Computed values

formula; symmetry; case; functional; result
BaPbSn2O6; Amm2; -0.8% biaxial strain in the (001) plane; PET-OMat-S (machine-learned potential); "E(ε) − E(0) 1.581 meV atom⁻¹; mean in-plane stress σ∥ (positive = tensile) -2.216 GPa"
As2FeGaO6; R3; -; MACE-MPA-0 (machine-learned potential); V/N 13.6 Å³/atom
CoAgAl; I4mm; +1.6% uniaxial strain along [001]; r2SCAN; average band velocity magnitude at EF 4.677 10⁵ m/s
ordered Cd1.5Mg0.5SnS3; P4mm; -; rVV10; ΔEf -0.49 eV per atom